According to PBEsol, SrCaNI (P-3m1) (-0.5% biaxial strain in the (0001) plane) has a static dielectric constant ε0 of 15.

According to r2SCAN+D3(BJ), PtSrH4 (No. 71) has a static dielectric constant ε0 of 11.